crystal  case  functional  remark  result
gas-phase reaction e + MnI(CO)₅ → Mn(CO)₅ + I⁺ + 2e  -  ωB97M-V//ωB97X-D3(BJ)  not checked against measurements; includes a large, rough spin-orbit shift  thermochemical threshold Eth(0 K) 12.70 eV
C11b MoSi₂ (112)[11̄0] symmetric tilt GB with Al on Mo sites  solute coverage 1.22 atoms/nm²  LAK + Landauer transport  the same calculation in r2SCAN missed its lab check on pure metals' clean boundaries; may not be converged; sensitive to the cell, as the crystal has few channels  segregation-induced change in GB specific resistance -5.8 fΩ m²; area-normalized resistance 10.6 fΩ m²; mean electron reflectance 55.2 %; Landauer conductance per unit cross-sectional area 0.05217 ×10¹⁵ S/m²
rutile cell of 8 TiO₂ formula units with 2 Ti replaced with Sc and 1 O atom removed  lowest-energy ordering sampled, (110) thin film, biaxial misfit strain of 0%, Imm2 structure, undistorted rutile axes labeled so that a ≤ b, clamped single domain at 0 K  DFT (LDA)  the same calculation in r2SCAN+rVV10 missed its lab check; for one orientation of the dopants; undoped rutile TiO2 comes out much too soft  minimum eigenvalue of the total (electronic + ionic) dielectric tensor 20.9; intermediate principal value of the static permittivity tensor 39.0; largest eigenvalue of the static dielectric tensor 53.0
Si₃N₄ on polar GaN surfaces  N atom (bonded to 2 Si at 1.61 to 1.64 Å with an angle of 142°; 2.7 Å from the defect's centre; 3.5 Å into the amorphous Si3N4 from the interface at the Ga face (0001) of GaN) at an N vacancy (charge 0; spin moment 1 μB; 5.1 Å into the amorphous Si3N4 from the interface at the Ga face (0001) of GaN) in a stack  PBEsol ΔSCF on HSE06 geometries  atoms' shifts narrowly missed their lab check; one small model of the interface; includes a wider rearrangement of the stack; atoms move off their sites  ΔEB^initial(N 1s) vs. the same atom without the defect -1.47 eV; final-state contribution to the N 1s core-level shift relative to the same atom without the defect -0.46 eV
oxygen vacancy near the a-Al₂O₃/a-InGaZnO₄ interface  at a depth of 4.2 Å in amorphous Al₂O₃ from interface 2, 3-fold coordinated by Al  hybrid DFT (HSE06)  one site in one model; this method missed its lab check  A_iso(27Al) of the atom with the highest spin population, q = +1 893.6 MHz
T-phase (P4mm) BaTiO₃ (001) layer between two grounded Pt (001) contacts  13 cation planes thick, ending in TiO2, fcc Pt strained to fit the film, abrupt single-domain model  r2SCAN+rVV10  not checked against measurements; carriers spilled into the film in r2SCAN+rVV10, so barriers and fields reflect a pinned band edge, not the interface  OOP polarization at E = 0 for the atomic configuration at the center of the film 21.4 μC/cm2; D (mid-film) 20.3 μC/cm2
glassy InGaZnO₄  O atom (bonded to 2 In, 1 Ga and 1 Zn; 3.56 Å from the defect) at interstitial H (charge -1; as a hydroxyl; nearest metals In at 2.6 Å, Zn at 2.6 Å, Ga at 2.7 Å, In at 2.7 Å and In at 2.7 Å)  DFT (r2SCAN)  not checked against measurements; a learned potential made the glass; metals trap two of the electrons, and in HSE06 such forms are almost never as stable as charge +1; without the cell's charged background, about 0.2 eV higher per unit of positive charge; with the core hole its sign may differ  ΔEB(O 1s, initial state) with respect to the pristine-film O average -0.09 eV; O 1s binding energy shift without final-state effects, relative to the same atom in the absence of the defect -0.16 eV
perovskite CaTiO3 with 5 Sn for Ti in 8 formula units  one quasi-random cell, stress-free, space group P1, pseudocubic axes a ≤ b ≤ c  DFT (LDA)  not checked against measurements  unit cell parameter a 3.847 Å; length of lattice vector b 3.866 Å; lattice parameter c 3.866 Å; formula unit volume Vfu 57.48 Å3; average M–X–M angle between connected octahedra 147.7 degrees; max. cell-angle deviation from 90° 1.8 degrees
otherwise H-covered Si(110)  band of the Si-H stretch of SiH bonded to three Si (one mode per cell) at the reacting site after the step Si2H6(g) → Si2H5* + H* (at two bonded surface atoms (bare Si and bare Si)), 1.3 nm² cell  r2SCAN+rVV10  the product may have lower forms  mean length of the bonds involved in the stretch 1.496 Å; interatomic force constant along the bond axis, from the Cartesian Hessian 15.7 eV/Å²
titanium substituted on the hafnium site at the 180° domain wall on (100) in ferroelectric Pca2_1 Hf₀.₅Zr₀.₅O₂  with the tetragonal pattern reversed and the polar layers in register, cations ordered in planes that alternate along c, charge 0, defect at (0, 0, 0) of the non-polar parent's cell, one defect per 51 Å² of wall, wall moving with oxygen crossing the cation plane  r2SCAN+rVV10  not checked against measurements  domain-wall motion barrier without the defect, for the same wall area 0.112 eV
bare, flat (110) face of bcc tungsten  1×1 surface unit cell  PBEsol + SOC + Boltzmann transport  the same calculation in r2SCAN missed its lab check  degree of diffuse electron scattering, 1 - p (0 when purely specular) 0.066; ⟨Δρ·d⟩ per surface, average over current directions, thick film 1.05 μΩ cm nm; thickness-normalised excess resistivity Δρ·d for one surface of a thick film, current in the [001] direction 0.52 μΩ cm nm; thickness-normalised excess resistivity Δρ·d for one surface of a thick film, current in the [11̄0] direction 1.57 μΩ cm nm; diffuse fraction (1 − p) for the unrelaxed atomic positions, 0 for mirror-like reflection 0.069; surface-scattering contribution to the resistivity–thickness product per surface, thick-film limit, for fully diffuse scattering (p = 0) 15.76 μΩ cm nm
a Si dangling bond (backed by three C) near the interface of SiO2 on the polar faces of 4H-SiC  0.8 Å into the 4H-SiC from interface 1, the Si face, (0001), of 4H-SiC against SiO2, total charge +1, reaction: Si-H + H in a bond of the channel → bare Si + H2  HISS  one path at one site in one model; the H2 is bound to the site; an end point may not be fully relaxed; the same calculation in HSE06 missed its lab check  energy of the initial state relative to the neutral dangling bond alone, H2 in the gas and a hole at the valence edge of 4H-SiC -1.42 eV; energy of the transition state relative to the neutral dangling bond alone, H2 in the gas and a hole at the valence edge of 4H-SiC -0.77 eV; energy of the final state relative to the neutral dangling bond alone, H2 in the gas and a hole at the valence edge of 4H-SiC -1.75 eV
clean TiN(100)  reaction RuCp2 → C10H9Ru* + H* (by C-H scission, on the surface's metal atoms; RuCp2 = bis(cyclopentadienyl)ruthenium) at a full inhibitor layer of butylphosphonic acid (bound by BuPO3H2 → PC4H10O3* + ½ H2; 5.6 per nm²), less one molecule per cell,, lateral cell area: 1.78 nm²  r2SCAN+rVV10  not checked against measurements; from a constrained structure, not a true saddle  energy of the transition state with respect to the separated reactants 4.77 eV; Ea from the adsorbed state 5.39 eV; shift of the transition-state energy by the inhibitor, inhibited less uninhibited surface, each at its best site 4.03 eV
gas-phase dissociative ionization e⁻ + TaF5(NHMe2) → TaF4(NHMe2) + F⁺ + 2 e⁻  -  ωB97M-V//ωB97X-D3(BJ)  not checked against measurements  thermochemical threshold Eth(0 K) 23.71 eV
the gas-phase reaction Fe(CO)4(OH2) → Fe(CO)3(OH2) + CO  -  a collision-limit estimate on PBE0-D3(BJ)  not checked against measurements; a ground state's spin is unsure  log10 of the upper limit to the high-pressure-limit rate constant (s⁻¹) at 200 °C 8.9; log10 of the upper limit to the high-pressure-limit rate constant (s⁻¹) at 300 °C 10.7; log10 of the upper limit to the high-pressure-limit rate constant (s⁻¹) at 400 °C 12.0
Al-terminated Al₃Ta(110) with an adlayer of (CH₃)₃CN  simulation cell of 1.4 nm² in the surface plane  r2SCAN+rVV10//rev-vdW-DF2  not checked against measurements  Ē_f per adsorbate (θ = 0.7 nm⁻², zero of energy: CH₄(g), NH₃(g), H₂(g)) 1.92 eV; Ē_f per adsorbate (θ = 1.4 nm⁻², zero of energy: CH₄(g), NH₃(g), H₂(g)) 1.88 eV; Ē_f per adsorbate (θ = 2.2 nm⁻², zero of energy: CH₄(g), NH₃(g), H₂(g)) 2.03 eV; Ē_f per adsorbate (θ = 2.9 nm⁻², zero of energy: CH₄(g), NH₃(g), H₂(g)) 2.11 eV; Ē_f per adsorbate (θ = 3.6 nm⁻², zero of energy: CH₄(g), NH₃(g), H₂(g)) 2.35 eV; Ē_f per adsorbate (θ = 4.3 nm⁻², zero of energy: CH₄(g), NH₃(g), H₂(g)) 2.59 eV
amorphous Si₃N₄ surface with 4.3 NH₂ nm⁻² and 4.3 NH nm⁻²  reaction [C2F3O2]* + Ru(tmm)(CO)3 → [C2F3O2]Ru(tmm)(CO)2* + CO (Ru(tmm)(CO)3 = tricarbonyl(trimethylenemethane)ruthenium) at a full inhibitor layer of CF3COOH (bound by CF3COOH + NH2* → C2O2F3* + NH3; 3.4 per nm²), lateral cell area: 1.16 nm²  r2SCAN+rVV10  an unconfirmed saddle; one patch of a glass that a learned potential made; the slab has a lower form  Ru–O distance between the reacting atoms in the transition state 2.82 Å; Ru–C distance between the reacting atoms in the transition state 2.95 Å
gaseous AlMe3(NCMe)  name: (acetonitrile)trimethylaluminium  r2SCAN-D4//ωB97X-D3(BJ)  not checked against measurements  vertical IP 8.18 eV; adiabatic ionization potential 7.40 eV; EA_ad 0.63 eV; first VDE of the corresponding monoanion 1.91 eV
slab model of the monoclinic HfO₂ (111) surface (P21/c, free-standing, 5 cation layers)  2 Cl in place of one O, substitution density 1 per 49 Å² on each surface  r2SCAN+rVV10  not checked against measurements  tensile surface stress along the 7.26 Å in-plane lattice vector (compression negative) 3.75 N/m; surface stress σs perpendicular to the 7.26 Å cell vector (negative if compressive) 1.76 N/m; absolute off-diagonal component of the surface stress tensor, with one axis along the 7.26 Å cell edge 1.01 N/m
gaseous Mo(NtBu)2Br⁻  anion of: bromobis(tert-butylimido)molybdenum  ωB97M-V//ωB97X-D3(BJ)  -  spin multiplicity of the lowest electronic state 1
amorphous SiO2 with 4.1 OH per nm²  reaction O-H* + AlCl3 → O-AlCl2* + HCl, 1.45 nm² cell  r2SCAN+rVV10  not checked against measurements; one patch of a glass that a learned potential made; the slab has a lower form  E(adsorbed products) − E(separated reactants) -1.21 eV; reaction energy to the fully separated products, referenced to the separated reactants -0.86 eV; energy of desorption of the volatile product 0.35 eV
loss of one H atom from adsorbed SiHCl to the Co/Si-terminated CoSi₂(110) surface, leaving SiCl* and H*  -  RPBE//rev-vdW-DF2  not checked against measurements  energy of reaction with all species adsorbed separately -0.51 eV
amorphous In-Ga mixed oxide with a molar In-to-Ga ratio of 1:1  In atom (neighbours O at 2.11, 2.19, 2.21, 2.24, 2.28, 2.50 and 2.53 Å; nearest metal In at 3.10 Å; 5.0 Å from the defect) at an O vacancy holding two H (charge +1; as H2; the missing O was bonded to 1 In and 2 Ga; nearest metals Ga at 1.8 Å, In at 2.1 Å, Ga at 3.0 Å, Ga at 3.0 Å and Ga at 3.2 Å)  DFT (r2SCAN)  a learned potential made the glass; it may ionize in a larger cell; this form is never the stable one in HSE06  site-projected s spin magnetisation (PAW sphere) 0.006 electrons; p contribution to the atom's net spin in its projector augmented-wave (PAW) sphere 0.002 electrons; d-projected spin population within the atomic PAW sphere 0.000 electrons
gas-phase dissociative electron attachment e⁻ + InMe(nPr) → In(nPr) + CH3⁻  -  CCSD(T)//ωB97X-D3(BJ)  not checked against measurements  thermochemical threshold Eth(0 K) 1.05 eV